First-principles data

Crystal, Space group, System, Theory, Remark, E_vac − E_CBM [eV]
ScAgF4, P21/c, "(010) surface, 7.8 Å film", DFT (LDA), -, 4.42
CrCu2S4, No. 111, "two-dimensional (2D) nanosheet, number of layers: 1", rVV10, -, 5.20
AgBr3, No. 166, "(11-20)-oriented surface, slab thickness = 8.4 Å", DFT-r2SCAN, -, 5.45
RhBaTeO6, No. 149, "(11-20)-oriented surface, slab thickness = 10.5 Å", DFT-HSE06, doubtful: this k-mesh is coarse for a metal, 4.46
CdCs2AsH, No. 11, "(010)-oriented surface, slab thickness = 4.5 Å", DFT-r2SCAN, -, 1.33
Hg3Zn2SeTe4, Imm2, "(010) surface, 6.6 Å film", DFT-r2SCAN, -, 3.98
CoNbGe, No. 216, "(110)-oriented surface, slab thickness = 14.0 Å", HISS, -, 3.98
PbCdBr2I2, C2/m, "sheet, 2 layers", PBEsol+D3(BJ), -, 3.62
SnPb4STe4, No. 8, "(010)-oriented surface, slab thickness = 9.1 Å", DFT (LDA), -, 4.15
Ta2La3N6, No. 139, "(101)-oriented surface, slab thickness = 7.9 Å", HISS, -, 1.91
BiSrO2Br, No. 11, "(010)-oriented surface, slab thickness = 8.5 Å", DFT (LDA), -, 2.83
Rb2CdO2, Pbcn, "(001) surface, 9.4 Å film", DFT-PBEsol, -, 1.89
SnPb2S3, -, "(100)-oriented slab, ≈8-Å-thick layer, film plane {110} in the underlying cubic frame, outermost Pb exchanged for Zn", HISS+SOC, -, 4.03
CeYbSe3, No. 63, "(100)-oriented surface, slab thickness = 6.0 Å", DFT-r2SCAN, 4f levels left out, 5.12
Hg2MgS3, No. 44, "(010)-oriented surface, slab thickness = 18.4 Å", DFT-r2SCAN, -, 5.05
MoSTe, No. 44, "two-dimensional (2D) nanosheet, number of layers: 1", optB88-vdW, -, 4.13